Simulation summary

Sn$_6$SSe$_3$Te$_2$ in C2/m, #12 (same cell size and shape as Ge$_6$SSe$_3$Te$_2$) was studied in optB86b-vdW, where its electronic DOS in a window of about ±0.4 eV centered on the Fermi energy equals 0.165 states/eV per atom.
Within PBEsol, NdMo6Se8 in R-3 (remark: doubtful) is found to have an electronic DOS in a window of about ±0.4 eV centered on the Fermi energy of 0.684 states/eV per atom and a spin polarization near the Fermi level of 52.66 %.
Si$_2$CGe in P3m1, #156 (uniaxial strain ε = -0.75% along [0001]) was studied in LDA, where its electronic DOS in a window of about ±0.4 eV centered on the Fermi energy equals 0.173 states/eV per atom.
Within PBE+D3(BJ), NbW$_3$S$_3$Se$_5$ in Cm, #8 (remark: doubtful) is found to have an electronic DOS in a window of about ±0.4 eV centered on the Fermi energy of 0.268 states/eV per atom.
VNbC$_2$ in P$\bar{6}$, #174 was studied in r²SCAN+rVV10, where its electronic DOS in a window of about ±0.4 eV centered on the Fermi energy equals 0.434 states/eV per atom.
In$_3$Cu$_5$O$_4$ in Pm, #6 was studied in SCAN, where its electronic DOS in a window of about ±0.4 eV centered on the Fermi energy equals 0.088 states/eV per atom.
CaMgPt6O8 in Pm-3 (+3% biaxial strain in the (110) plane, other dimensions held) was studied in PBEsol (remark: doubtful), where its electronic DOS in a window of about ±0.4 eV centered on the Fermi energy equals 0.259 states/eV per atom.
Bi$_3$TiAl$_2$O$_9$ in P4/mmm, #123 (under 8 GPa) was studied in LDA, where its electronic DOS in a window of about ±0.4 eV centered on the Fermi energy equals 0.182 states/eV per atom.